Calculated properties

formula	case	functional	remark	energy of the heaped or upright form less the flat-lying form [eV]
In3 cluster adsorbed on graphene	unreacted with the surface	r²SCAN+rVV10	this method missed its lab check	0.17